First-principles data

Formula, Case, Method, Remark, Transition level above valence band of 4H-SiC (+2/0) [eV]
an O vacancy near the interface of nitrided SiO2 on the polar faces of 4H-SiC, "5.4 Å into the amorphous SiO2 from interface 2, the C face, (000-1), of 4H-SiC against nitrided SiO2, at a site bonded to 2 Si", r²SCAN, one site in one model; a lower state of another sort isn't counted; not converged with the cell's size; the same calculation in HSE06 missed its lab check, 0.27